First-principles data

Q: What does PBE0-D3(BJ)/SMD//B3LYP-D4 give for the aqueous cleavage of the Si-N bond of SiF2-NH in the ring SiF2NH(SiH2NH)3 (a cluster model of silicon nitride) by water (helped by H3PO4) (3 further explicit waters, etchant at 1 mol/L, associative path) (remark: this method missed its lab check; the change with temperature is unreliable; ωB97M-V's Si-N barriers are far below those from measured etch rates)?
A: The log10 of the Eyring rate per bond in s⁻¹ (80 °C, 1 mol/L of etchant) is 2.0 and the log10 of the Eyring rate per bond in s⁻¹ (160 °C, 1 mol/L of etchant) is 4.1.

Task: estimate the PBE0-D3(BJ)/SMD//B3LYP-D4 result for aqueous-phase H2PO4⁻ attack cleaving the B–O linkage of a B(OH)F-OSi(OH)3 cluster representing borosilicate glass (1 M etchant, 3 more waters treated explicitly, associative channel) (remark: this method missed its lab check; the change with temperature is unreliable).
Answer: log10 of the Eyring rate per bond in s⁻¹ (80 °C, 1 mol/L of etchant) 6.6 and log10 of the Eyring rate per bond in s⁻¹ (160 °C, 1 mol/L of etchant) 7.5